DFT results

Calculations on an O atom (bonded to 1 In and 3 Zn; 3.77 Å from the defect) at an O vacancy holding one H (charge +1; as H on metal; the missing O was bonded to 2 In and 2 Zn; nearest metals In at 1.9 Å, Zn at 2.0 Å, Zn at 2.2 Å, In at 3.0 Å and Ga at 3.0 Å) in amorphous InGaZnO_x (In/Ga/Zn molar ratio 1/1/4) with LAK on r²SCAN geometries (remark: such values missed their lab check; a learned potential made the glass) yield a ¹⁷O quadrupole coupling constant (C_Q) of 2.65 MHz.
With r²SCAN ΔSCF on r²SCAN+rVV10 geometries, we obtain for a C atom (in CH3In; bonded to 3 H and In) of reacted InMe3 (split into CH3In (on Ge and Si), CH3 (on Ge) and CH3 (on Si)) on Si0.5Ge0.5(100)-p(2×2) (clean, asymmetric-dimer model) (coverage 0.82 × 10¹⁴ cm⁻²) (remark: not checked against measurements; one random arrangement of the alloy; other products may be lower) a ΔE_B(C 1s) relative to gas-phase TMIn (C bound to 3 H and In) of -0.87 eV, an initial-state C 1s binding energy shift vs. C bonded to 3 H and In in gas-phase InMe3 of 1.17 eV and a final-state effect in the C 1s core-level binding energy shift with respect to C coordinated to 3 H and In in gas-phase TMIn of -2.04 eV.
With GGA-PBEsol, we obtain for a cluster of 4 Bi atoms on W(110) precovered with 0.5 ML of O at threefold sites in a (2×1) pattern (best structure from the search, no reaction with the substrate) (remark: the same calculation in r2SCAN+rVV10 missed its lab check; a larger cell may hold a lower, longer shape; the flat form isn't level) an average adatom–adatom binding energy per atom of the cluster, isolated-adatom reference (positive = attractive) of -0.26 eV, an E_detach (one atom to an isolated adatom) of -0.96 eV, a binding energy per atom relative to free atoms (positive = bound) of 3.09 eV and a reaction energy for dissociation into adsorbed fragments of 2 and 2 atoms of -0.93 eV.
Calculations on one impact of a neutral 25 eV H atom on a-SiO2 bearing 4.1 Si–CH3 groups per nm² (incident along the normal, on a line that passes 0.98 Å from H 1.2 Å above the top and 1.54 Å from H 1.4 Å above the top, slab at 0 K) with r²SCAN molecular dynamics (remark: the error in the total energy is over a tenth of the energy lost; the slab is thin for this impact; one trajectory, not a mean; a learned potential made the glass) yield a residual kinetic energy of the retained atoms when the run ends at 84 fs of 0.21 eV, a ΔE_pot at end of run (84 fs) of 0.15 eV and a dissipated energy E_diss from damping that mimics the surrounding solid (end of run, 84 fs) of 0.98 eV.
With r²SCAN with a full core hole, we obtain for an O atom (of a hydroxyl; neighbours In at 2.07 Å (which has 6 O), In at 2.17 Å (5 O); H at 0.979 Å; 0.98 Å from the defect) at interstitial H (charge +1; as a hydroxyl; nearest metals In at 2.5 Å, In at 2.5 Å, In at 2.7 Å, Zn at 3.0 Å and In at 3.3 Å) in amorphous InGaZnO_x (In/Ga/Zn molar ratio 2/1/2) (broadened by 1 eV, energy scale aligned to the experimental peak of ZnO) (remark: such values missed their lab check; a learned potential made the glass) an oxygen K-edge XAS onset (0.25 Mb cross-section threshold) of 533.05 eV, a center of gravity of the O K-edge absorption from 528 to 548 eV of 539.15 eV, an O K-edge XANES peak energy (peak 1 of 3) of 534.4 eV, a position of the 2nd of 3 oxygen K-edge absorption peaks of 536.5 eV and an E_peak (O K-edge absorption, peak 3 of 3) of 539.5 eV.
With PBE0-D3(BJ)//ωB97X-D3(BJ), we obtain for the gas-phase abstraction reaction Ru(C4H6)(PhEt) + O → Ru(cyclo[C(CHCH3)CHCHCHCHCH])(CH2CHCHCH2) + OH (PhEt: ethylbenzene) (remark: the same calculation in ωB97M-V missed its lab check on transition metals' reaction enthalpies) a heat of reaction ΔH at 298 K of -64.9 kJ mol⁻¹.
With r²SCAN, we obtain for the nitrogen–hafnium complex (N_O–Hf_Y) in cubic yttrium(III) oxide (ground-state structure at each charge state q) (remark: its two charges lie on unlike sites or axes; not checked against measurements) a (0/+) level relative to the valence band maximum of 1.34 eV, a dε(+1/0)/dP, referenced to the VBM of -3 meV/GPa and a pressure coefficient of the (+1/0) transition level relative to the conduction band, as depth below the CBM of 31 meV/GPa.
Calculations on a surface Hf atom (bonded to 5 O and F, and to C of the adsorbate; 3.3 Å below the adsorbate-free surface's top heavy atom) beside intact adsorbed InMe3 on amorphous HfO2 with 6.7 F atoms/nm² (coverage 0.84 × 10¹⁴ cm⁻²) with r²SCAN on r²SCAN+rVV10 geometries (remark: one small patch, and a learned potential made the glass; the surface is metastable, as it has a lower form) yield a net Bader charge of the hafnium atom in the ground state of 2.62 e and a final-state partial charge on Hf from Bader analysis, including the charge of the core hole of 2.72 e.
With r²SCAN, we obtain for an O atom (bonded to 3 Ga; 3.62 Å from the defect) at an O vacancy (charge +2; the missing O was bonded to 3 Ga; nearest metals Ga at 1.8 Å, Ga at 1.8 Å, Ga at 2.3 Å, Zn at 3.3 Å and Zn at 3.4 Å) in amorphous Ga-Zn-O with Ga:Zn = 1:1 (remark: not checked against measurements; a learned potential made the glass; includes a lasting rearrangement of the glass; without the cell's charged background, about 0.2 eV higher per unit of positive charge; with the core hole its sign may differ) an O 1s binding energy shift in the initial-state approximation, relative to the O mean in the pristine film of 0.43 eV and an initial-state chemical shift of the O 1s XPS binding energy from the same atom's defect-free value of 0.07 eV.
With RPBE, we obtain for hafnium diboride (space group P6/mmm) (structure type AlB2, shear plane (10-10), shear direction [-12-10], other σ_ij = 0) (remark: not checked against measurements) an engineering shear strain γ_m corresponding to the stress maximum of 19.9 %.
Calculations on anatase-type TiO2 with Ti-site co-doping by 3 Sb and 1 Li per 16 formula units (stress-free C2 structure, lowest-energy arrangement identified, parent anatase axes, a ≤ b) with r²SCAN+rVV10 (remark: not checked against measurements) yield a unit cell parameter a of 3.808 Å, a lattice parameter b of 3.808 Å, a c of 9.637 Å and a V/Z of 34.94 Å^3.
Calculations on an F atom (bonded to C; one of 6 alike) of intact adsorbed hexafluoroacetylacetone (enol) on bare (110) face of RuAl (coverage 1.00 × 10¹⁴ cm⁻²) with RPBE ΔSCF on r²SCAN+rVV10 geometries (remark: not checked against measurements) yield a core-level F 1s binding-energy shift (relative to F bonded to C in gaseous Hhfac, a mean over 6 such atoms, after adding the adsorbate-free surface's work function) of -2.30 eV.
With r²SCAN, we obtain for an As dangling bond (backed by one As, one Ga and one In) near the interface of Al2O3 on As-terminated In0.5Ga0.5As(001) (1.4 Å into the In0.5Ga0.5As from interface 2, the lower As-terminated (001) face of In0.5Ga0.5As against Al2O3, total charge 0, reaction: As-H + H2O → As-OH + H2) (remark: one path at one site in one model; an end point may not be fully relaxed; may include a change elsewhere in the stack; the path dips below its start; not checked against measurements) an initial-state energy relative to the isolated neutral passivated site and gas-phase H2O of -0.74 eV.
With r²SCAN ΔSCF, we obtain for Y on Al's site next to interstitial H in wurtzite AlN (space group P63mc) (charge +1, atom: Al with 4 N at 1.85 to 1.98 Å, 2.1 Å from the defect) (remark: such values missed their lab check, which had only other elements) an Al 2p core-level shift (CLS) referenced to the ideal bulk crystal of 0.86 eV, an initial-state component of the aluminum 2p XPS chemical shift, referenced to the defect-free host of 0.88 eV and a final-state relaxation contribution to the Al 2p BE shift from the perfect-lattice value of -0.02 eV.
Calculations on a chromium substitutional on indium in AlInP2 (space group P-4m2) (using elemental reference phases for the atomic chemical potentials) with HSE (remark: a hybrid suits this metal reservoir poorly; not checked against measurements) yield a formation energy for E_F in the middle of the band gap of 0.84 eV, a stable charge state q at midgap E_F of -1 e, a charge-state +1 formation energy (E_F at the VB maximum) of 0.80 eV, a charge-state 0 formation energy (E_F at the VB maximum) of 0.96 eV, a charge-state -1 formation energy (E_F at the VB maximum) of 1.98 eV and a charge-state -2 formation energy (E_F at the VB maximum) of 4.13 eV.
Calculations on an O atom (bonded to 2 In and 1 Ga; 3.85 Å from the defect) at an O vacancy (charge 0; the missing O was bonded to 3 Ga; nearest metals Ga at 1.5 Å, Ga at 1.5 Å, Ga at 2.4 Å, Ga at 3.0 Å and Ga at 3.0 Å) in amorphous In-Ga oxide (In:Ga = 1:2) with LAK on r²SCAN geometries (remark: such values missed their lab check; a learned potential made the glass) yield a ¹⁷O quadrupole coupling constant (C_Q) of 2.88 MHz.